Crystal & Space group & System & Method & Remark & Result \\
\hline
clean Co(0001) & - & C atom (bonded to 3 H and Pt; one of 3 alike) of intact adsorbed Pt(MeCp)Me3, θ = 1.19 nm⁻² & RPBE ΔSCF on r²SCAN+rVV10 geometries & not checked against measurements; at best metastable, as a reacted form is lower; the hole is probably overscreened in this small cell; a charge-transfer final state, so the main line may lie higher & core-level C 1s binding-energy shift (relative to C bonded to 3 H and Pt in gaseous Pt(MeCp)Me3, after adding the adsorbate-free surface's work function) -0.19 eV \\
Mo & Im-3m & K diffusion by exchange with a vacancy, Mo-site substitutional–vacancy pair, vacancy also on the Mo site & optB86b-vdW on r²SCAN geometries & not checked against measurements & migration barrier (in all three dimensions) 1.85 eV; top of the highest hop in which the guest moves (above the lowest guest-vacancy pair) 1.85 eV; solute-vacancy binding energy (positive if they attract) 1.06 eV \\